formula  space group  system  method  remark  result  lab value
PbTiO3  P4/mbm  -  revPBE  doubtful: it includes the strain energy of another functional's geometry  energy difference ΔE with respect to the Pm3̄m phase 0.04 meV/atom  -
ordered SnS₁.₅Se₀.₅  P3m1  +1% (0001) biaxial strain  PBEsol+D3(BJ)  -  average volume per atom 22.1 Å³ per atom  -
Co₃Rh  P6̄m2  under an applied pressure of 20 GPa  r2SCAN+rVV10  -  calculated band gap 0.00 eV  -
Ru₃ThSi₂  P6/mmm  -  SCAN  doubtful: it includes the strain energy of another functional's geometry  E_form -0.78 eV per atom  -
ordered Cd₀.₂₅Hg₀.₂₅Zn₀.₅S  P3m1  -  DFT (LDA)  without LO-TO splitting  maximum zone-center phonon frequency (no LO-TO splitting) 347 cm⁻¹  -
InVCSn  P3m1  under an applied pressure of 2 GPa  DFT-PBE  -  average volume per atom 19.3 Å³ per atom  -
NbMo2CrN4  P2/m  -  DFT-PBE  -  cell parameter a 4.921 Å; unit-cell parameter b 2.864 Å; unit cell dimension c 5.587 Å; crystal density 8.283 g/cm^3; avg. NN distance rNN 2.129 Å; angle β between the conventional lattice vectors a and c 90.20 deg  -
2H-CuGaO2  P63/mmc  -  DFT-PBEsol  -  crystal density 6.304 g/cm^3; avg. NN distance rNN 1.879 Å; cell parameter a 2.967 Å; unit cell dimension c 11.42 Å; average distance from the Ga site to its 6 nearest neighbors 1.990 Å  CuGaO2 (R-3m): density = 6.034 g/cm³ (X-ray)
Pb2FeTaO6  Fm-3m  +3% uniaxial strain along [111]  DFT-PBEsol  not the ground state; doubtful: the cells may be in different spin or electronic states, so their differences needn't come from the stated change  energy relative to the unstrained structure -1.057 meV/atom  -
Fe2PtPdNi4  Pmmm  -1% biaxial strain in the (001) plane  DFT-PBEsol  -  average volume per atom 11.8 Å³ per atom  -
fluorite-type Al₂Pt  Fm3̄m  -  DFT-PBE  -  compression modulus 130 GPa  -
MnPbPAs  P3m1  -  MACE-MPA-0 (machine-learned potential)  without LO-TO splitting  maximum zone-center phonon frequency (no LO-TO splitting) 304 cm⁻¹  -
RuNbSr₂O₆  P4/mcc  -  DFT-PBEsol  -  crystal density 6.230 g/cm^3; avg. NN distance rNN 2.104 Å; cell parameter a 5.581 Å; unit cell dimension c 7.960 Å  -
ZnNaHCl₂  Pmmm  -  DFT-PBEsol  -  calculated band gap 2.18 eV  -
ordered Ge₀.₅Si₀.₅O₂  I4₁md  same cell size and shape as SnSiO₄  SCAN  -  direction-averaged hole mass mh (harmonic mean) 1.477 mₑ  -
ZrSSe  P6₃mc  -  optB88-vdW  doubtful: the gap is so narrow that the bands may be crossed or inverted  calculated smallest direct gap 0.813 eV  -
TiMg₂GeO₆  R3  -  SevenNet-l3i5+D3(BJ) (machine-learned potential)  -  polycrystalline shear modulus in the Voigt-Reuss-Hill approximation 84.04 GPa; VRH-averaged elastic modulus E 217.3 GPa; elastic stiffness c11 325.0 GPa; elastic stiffness c12 148.4 GPa; elastic stiffness c13 94.94 GPa; elastic stiffness c33 266.6 GPa  -
HgBaO₂  R3̄m  ε_[11̄00] = +0.8%, uniaxial  DFT (LDA)  -  electron effective mass m* 0.54 mₑ  -
ZnPb₃S₂Te₂  P4/mmm  -  MACE-MPA-0 (machine-learned potential)  -  lowest optical-branch frequency at the BZ center (negative for an imaginary mode) -88.02 cm⁻¹  -
W4Mo  Fmmm  -1.5% biaxial strain in the (100) plane  LDA (VWN)  -  electronic DOS in a window of about ±0.2 eV centered on the Fermi energy 0.517 states/eV per atom  -
ordered In₀.₇₅Al₀.₂₅P  P4̄m2  -  GFN1-xTB (tight binding)  -  polycrystalline shear modulus in the Voigt-Reuss-Hill approximation 25.95 GPa; VRH-averaged elastic modulus E 69.26 GPa; elastic stiffness c11 108.5 GPa; elastic stiffness c12 45.55 GPa; elastic stiffness c13 57.77 GPa; elastic stiffness c33 88.70 GPa  -
zinc-blende InP  F-43m  -  DFT (LDA)  -  electron effective mass m* 0.03 mₑ  electron mass = 0.077 m_e (conductivity)
Pd2GeSi  P21/m  -  MACE-MPA-0 (machine-learned potential)  -  compression modulus 125 GPa  -
γ-Ge₃N₄  -  ε_[110] = +1%, uniaxial  PET-OMAD-S (machine-learned potential)  -  average volume per atom 10.0 Å³ per atom  -